GGA-PBEsol predicts that monoclinic Y4PdO7 (C2/m, monoclinic) has an average Y-site bond length (first coordination sphere) of 2.417 Å.
GGA-PBEsol predicts that monoclinic Y4CoRh5Sn4 (Pm, monoclinic) has an average Y-site bond length (first coordination sphere) of 3.036 Å.
r²SCAN gives monoclinic Ba2YBiO2Te3 (Cm, monoclinic) an average Y-site bond length (first coordination sphere) of 2.037 Å.